Computed values

## Mn-substituted 3C-SiC (F-43m) at a doping level of 1.5×10²¹ atoms/cm³ (3.12% of Si lattice positions), periodic array of neutral dopants, at the undoped r2SCAN lattice, no spin-orbit coupling
HSE06 on r2SCAN geometries results
remark: not checked against measurements
first moment of the lowest minority-spin Mn d conduction-band level above the VBM: 3.23 eV
lower edge of the lowest minority-spin Mn d band in the conduction band relative to the VBM: 3.23 eV
top of the lowest spin-minority Mn d-derived band in the CB, measured from the VBM: 3.23 eV
filling of the lowest minority-spin Mn d level in the conduction band: 0.0 %
Mn contribution to the lowest Mn d level in the conduction band, minority-spin channel: 28 %